| formula | space group | system | method | remark | result | expt. |
|---|---|---|---|---|---|---|
| Al5Co2NiRu2(010) slab | Amm2 | 6.1 Å slab | MACE-MPA-0 (machine-learned potential) | - | specific surface energy 2.13 J m-2 | - |
| Ta2Nb3C2N3 | P3m1 | P substituting for C (next to 6 Ta), 1 in 8 | mBEEF | doubtful: it includes the strain energy of another functional's geometry | substitutional energy 0.67 eV | - |
| BaGe3Rh(100) slab | I4mm | 9.0 Å slab | HSE06 | - | WF 3.48 eV | - |
| CHfNZr | P3m1 | point defect Cl(N) (site 1 of 3), 1 out of 9 | r2SCAN+D3(BJ)-ATM | - | density of electronic states g(E) within roughly 0.4 eV on either side of the Fermi level 0.246 states/eV per atom | - |
| CoNi2 | - | slab model of the (0001) surface, around 12 Å thick, {111} surface in the parent cubic setting, substitutional Cu on the outermost Ni sites | BLYP | - | magnetization M 0.76 Bohr magnetons per atom | - |
| Fe2Se2Tl(100) slab | I4/mmm | 3.6 Å slab | r2SCAN | - | WF 4.43 eV | - |
| SrCaScCuO6 | F-43m | - | LDA+U | - | V/N 11.2 Å³/atom | - |
| HgInPSe(11-20) slab | R3m | 10.5 Å slab | HISS | - | ionisation energy 6.02 eV | - |
| Cu2Si2U | P4/nmm | point defect V(Si)⁰ (5-fold site), 30-atom supercell, referenced to the pure elements | PBEsol | - | defect formation energy 2.29 eV | - |
| TiSe | - | (11-20) film, about 8 Å thick, with Te for the outermost Se | PBEsol | - | density of electronic states g(E) within roughly 0.2 eV on either side of the Fermi level 0.912 states/eV per atom | - |
| As6Ca5LuSr3 | C2/m | close dopant pair | PET-OMat-S+D3(BJ) (machine-learned potential) | - | pair association energy (negative favors association) 0.327 eV | - |
| La2Sc2Ge2N | I4/mmm | (100) surface, 6.5 Å film | PBEsol | - | WF 3.15 eV | - |
| Ba4Ca2PbS2Se6Sr | P1 | - | MS1 | doubtful: it includes the strain energy of another functional's geometry | ΔE_mix vs. P1 Ba2SrCaSe3S and P1 Ba2PbCaSe3S 0.613 meV/atom | - |
| Al2Se4Te | I4/m | - | PBEsol+D3(BJ) | - | bulk modulus B0 37 GPa | - |
| C2Hf4N3Nb | Cm | point defect V(Hf)⁰ (site 4 of 4), 30-atom supercell, referenced to the pure elements | LDA | doubtful: it includes the strain energy of another functional's geometry | defect formation energy 4.89 eV | - |
| AgAl6NiRu2 | Amm2 | point defect Ni(Ru)⁰ (next to 9 Al, 1 Ni and 4 Ru), 30-atom supercell | r2SCAN+rVV10 | - | density of electronic states g(E) within roughly 0.4 eV on either side of the Fermi level 0.267 states/eV per atom | - |
| Pt5AuZn2 | Pbam | neutral Zn-on-Pt antisite (site 3 of 3), 32-atom cell, from the pure elements | HSE06 | doubtful: it includes the strain energy of another functional's geometry | defect formation energy -0.89 eV | - |
| Fe2CoNi2 | R-3m | - | r2SCAN+rVV10 | - | density of electronic states g(E) within roughly 0.2 eV on either side of the Fermi level 0.824 states/eV per atom; electron spin polarization in an energy window around EF -67.31 %; maximum spin magnetic moment on a single atom 2.899 μ_B | - |
| Ag2CuIn4(001) slab | C2/m | 10.5 Å slab | HSE06 | - | theoretical energy band gap 0.00 eV | - |
| BeSe | - | point defect As(Se) in a sheet, 12.5% As doping | HSE06 | doubtful | WF 5.73 eV | - |
| Fe2Ge(101) slab | I4/mmm | 11.3 Å slab | r2SCAN | - | WF 3.82 eV | - |
| AlCu2Ta(110) slab | P4mm | 6.0 Å slab | SevenNet-l3i5 (machine-learned potential) | - | specific surface energy 1.73 J m-2 | - |
| lithium niobate-type MgO3Ti | - | - | r2SCAN | - | enthalpy of formation -3.27 eV atom⁻¹ | MgO3Ti (geikielite, R-3): formation enthalpy -1572.6 kJ/mol (298.15 K) |
| B4CO4(110) slab | I-4 | 16.1 Å slab | HISS | - | theoretical energy band gap 6.62 eV | - |